According to DFT (PBEsol), the band of the antisymmetric Si-C stretch of CH3 bonded to Si (mixed with the rock of CH3 bonded to Si; one mode per cell) at the reacting site before the step O-SiMe3* + GaMe3 → O-GaMe2* + SiMe4 (earlier: SiMe3(NMe2) binds at O-H and loses NMe2 as HNMe2) on α-cristobalite SiO2(101) with 4.9 single silanols per nm² (1.6 nm² cell) (remark: not checked against measurements; less sure, as it couples to atoms that were held) has a per-cell infrared absorption intensity for light polarized normal to the surface of 0.3 km/mol. According to rev-vdW-DF2, the band of the bend of CH bonded to two C and Hf (mixed with the C-C stretch of CH bonded to two C and Hf; the highest in wavenumber of 6 such; one mode per cell) at the reacting site after the step Si-H* + Hf(MeCp)2Me(OMe) → Si-Hf(MeCp)2(OMe)* + CH4 on Si(100)-(2×1) with the dangling bond of each dimer atom saturated by H (cell area 1.2 nm²) (remark: not checked against measurements; the product may have lower forms) has a per-cell infrared absorption intensity for light polarized normal to the surface of 0.0 km/mol.